Calculated properties

With r²SCAN+rVV10 with HSE06 band edges, we obtain for BeAl₂O₄(100) (olivine type) with an Al₃Sc(111) overlayer a Schottky barrier Φn of 3.46 eV.